crystal; symmetry; case; theory; remark; result
(001)-oriented freestanding β-Ga2O3 (C2/m) film 6 cation layers thick; -; indexed on a 12.2 × 3.0 × 5.8 Å cell, at -2% biaxial strain, bare; LDA on r2SCAN+rVV10 geometries; not checked against measurements; "γ_surf (mean of both faces, relative to the equally strained crystal) 1.71 J m⁻²; energy relative to the bulk β (C2/m) phase without strain 324.5 meV per cation"
isolated slab with 7 metal-atom layers built from bulk ferroelectric Pca21 Hf0.5Zr0.5O2 in the (010) orientation; -; polar axis c, Hf and Zr in alternate planes, bare; one-shot HSE06 on r2SCAN+rVV10 orbitals and geometries; not checked against measurements; "γ_surf (mean of both faces) 1.84 J m⁻²; ΔE vs. bulk monoclinic (P21/c) 502.1 meV per cation"
a free-standing (101) film of 5 cation layers cut from tetragonal (P42/nmc) HfO2; -; indexed on a 3.6 × 3.6 × 5.2 Å cell, with 4 × (O added as a peroxide) on each face per 45 Å² cell; LDA on r2SCAN+rVV10 geometries; "not checked against measurements; it may have no barrier to the lower form; only metastable"; "γ_surf (mean of both faces, relative to the crystal and free O2 at 0 K) 1.71 J m⁻²; absolute vacuum-level difference between the two surfaces 0.01 eV"
hexagonal titanium (Ti); P63/mmc, #194; (0 1 -1 11) facet, unreconstructed, vicinal to (0001); r2SCAN+rVV10 on rescaled PBEsol geometries; "not checked against measurements; run without spin, though a magnetic state lies lower"; γ_surf 2.46 J m⁻²